Task: estimate the r2SCAN+D4 result for Cd2SeCl2 (space group P-3m1).
Answer: crystallographic density D$_x$ 5.13 g/cc and energy relative to the most stable decomposition products 44 meV atom⁻¹

Task: estimate the r2SCAN result for NaNiSe (space group P4/nmm).
Answer: crystallographic density D$_x$ 5.01 g/cc, cohesive energy 3.36 eV per atom and DOS(E$_F$) 0.218 per eV per atom

Q: What does r2SCAN give for LiCa$_2$OsH$_6$ (space group Fm$\bar{3}$m, No. 225)?
A: The crystallographic density D$_x$ is 4.70 g/cc, the energy relative to the most stable decomposition products is 107 meV atom⁻¹, the cohesive energy is 3.32 eV per atom and the DOS(E$_F$) is 0.26 per eV per atom.

Task: estimate the r2SCAN result for Ba2Pb(BO3)2 (space group C2/m).
Answer: crystallographic density D$_x$ 6.07 g/cc, energy relative to the most stable decomposition products 26 meV atom⁻¹ and cohesive energy 5.94 eV per atom

Q: What does r2SCAN give for LiCdInO$_3$ (space group C2/m, No. 12)?
A: The crystallographic density D$_x$ is 6.62 g/cc, the energy relative to the most stable decomposition products is 26 meV atom⁻¹ and the cohesive energy is 3.95 eV per atom.

Q: What does r2SCAN give for Sc$_3$Mg$_3$RhPd$_2$ (space group P$\bar{6}$2m, No. 189)?
A: The crystallographic density D$_x$ is 5.10 g/cc, the energy relative to the most stable decomposition products is 55 meV atom⁻¹, the cohesive energy is 4.03 eV per atom and the DOS(E$_F$) is 0.69 per eV per atom.

Q: What does r2SCAN give for Sr$_2$BiAlO$_6$ (space group Fm$\bar{3}$m, No. 225)?
A: The crystallographic density D$_x$ is 6.72 g/cc, the energy relative to the most stable decomposition products is 38 meV atom⁻¹ and the cohesive energy is 5.10 eV per atom.

Q: What does r2SCAN give for CaPtRh$_2$O$_6$ (space group Cmcm, No. 63)?
A: The crystallographic density D$_x$ is 6.80 g/cc and the cohesive energy is 4.89 eV per atom.